- osmium tetroxide in I-42m, at 2 gigapascals: rev-vdW-DF2 hole eff. mass (directional harmonic avg.) 3.652 m₀